## hexagonal GaN (P63mc) with Si substituting for 6.25% of the N atoms (2.7×10²¹ cm⁻³), neutral dopants on a regular lattice, r2SCAN cell of the dopant-free crystal, SOC off
LAK on r2SCAN geometries results
remark: not checked against measurements; the valence band edge is ill-defined
computed mean energy of the lowest minority-spin impurity band in the gap (above the valence band edge): 0.24 eV
computed bottom of the lowest minority-spin impurity band in the gap (above the valence band edge): -0.36 eV
computed top of the lowest minority-spin impurity band in the gap (above the valence band edge): 0.67 eV
occupation of the lowest in-gap minority-spin impurity band: 100 %
share on Si of the lowest minority-spin impurity band in the gap: 22 %
proportion of the lowest in-gap impurity band localised on the neighbours of Si (minority spin): 34 %